{"compound": "amorphous SiO2 with 4.1 OH per nm²", "system": "hydridodimethylaluminium adsorbed, 1.45 nm² cell, gas at 10 Pa", "method": "transition-state theory on HSE06-D3(BJ)//r2SCAN+rVV10", "remark": "not checked against measurements; one patch of a glass that a learned potential made; the slab has a lower form", "log10(equilibrium coverage) of the molecularly adsorbed species at 250 °C, as a fraction of sites and with reactions neglected": -1.4}
{"compound": "clean TiN(100)", "system": "reaction [C2H5S]* + MoCl5 → Cl* + [C2H5S]MoCl4* at a full inhibitor layer of diethyl disulfide (bound by Et2S2 → 2 C2H5S*; 2.8 per nm²), less one molecule per cell,, 1.78 nm² supercell", "method": "r2SCAN+rVV10", "remark": "not checked against measurements; in the adsorbed product the ligand only bridges to the surface", "reaction energy to the adsorbed products, relative to the separated reactants [eV]": -3.92}